{"compound": "clean NiSi(010) (Pnma setting, b the shortest axis)", "system": "surface Ni atom (bonded to 4 Si, and to Cl and Mo of the adsorbate; 0.3 Å above the adsorbate-free surface's top heavy atom) beside intact adsorbed MoOCl4, coverage 0.89 per nm²", "method": "PBEsol ΔSCF on r2SCAN+rVV10 geometries", "remark": "its lab check passed, but had no case like this; the thin slab distorts; the surface is metastable, as it has a lower form; its calibration, in a metal, may not carry over; at best metastable, as a reacted form is lower", "core-level Ni 2p3/2 binding energy (from the Fermi level, calibrated to one measured line) [eV]": 852.94}
{"compound": "clean NiAl(110) slab", "system": "surface Ni atom (bonded to 6 Al and 4 Ni, and to C of the adsorbate; 0.1 Å below the adsorbate-free surface's top heavy atom; one of 2 alike) beside reacted hexafluorobutadiene (split into 2 × F (on Al) and C4F4 (on Al and Ni)), coverage 1.08 per nm²", "method": "RPBE ΔSCF on r2SCAN+rVV10 geometries", "remark": "its lab check passed, but had no case like this; other products may be lower", "core-level Ni 2p3/2 binding energy (from the Fermi level, calibrated to one measured line) [eV]": 852.79, "core-level Ni 2p3/2 binding-energy shift (relative to the substrate's own line) [eV]": -0.08}